DFT results

Task: estimate the DD-r2SCAN result for interstitial H adjacent to interstitial N (H$_\text{i}$–N$_\text{i}$) in monoclinic HfO$_{2}$ (total spin moment of 0 μB in the +2 charge state and 1 μB in the +1 charge state, with a metastable structure in the +1 charge state) (remark: one charge is never the lowest (negative U); from an extrapolated curve; such values missed their lab check).
Answer: Franck–Condon energy E$_{FC}$ in final charge state +1, from the ground-state geometry of initial charge state +2 1.00 eV and Huang–Rhys factor in charge state +1, starting from the geometry of charge state +2 26

Task: estimate the HISS result for Mn substituting for Si (MnSi) in beta-Si$_{3}$N$_{4}$ (space group P6$_{3}$/m) (overall spin moment 2 μB when the defect charge is +1, 3 μB when it is 0) (remark: such values missed their lab check).
Answer: Franck–Condon energy E$_{FC}$ in final charge state +1, from the ground-state geometry of initial charge state 0 0.77 eV, Huang–Rhys factor in charge state +1, starting from the geometry of charge state 0 10, effective phonon energy at charge +1, +1/0 configuration coordinate 67 meV, Franck–Condon energy E$_{FC}$ in final charge state 0, from the ground-state geometry of initial charge state +1 0.92 eV, Huang–Rhys factor in charge state 0, starting from the geometry of charge state +1 12 and effective phonon energy at charge 0, +1/0 configuration coordinate 69 meV